DFT results

* NiTlCsSe<sub>2</sub> [No. 44]: GGA-PBEsol formation energy -0.53 eV per atom
* InCuBr<sub>4</sub> [No. 82]: GGA-PBEsol formation energy -0.76 eV per atom
* Zr2CuRh [Cmmm], 1 + 1 superlattice: MACE-MPA-0 (machine-learned potential) formation energy -0.45 eV per atom
* ZrNiAuAl [P-3m1]: GGA-PBEsol formation energy -0.64 eV per atom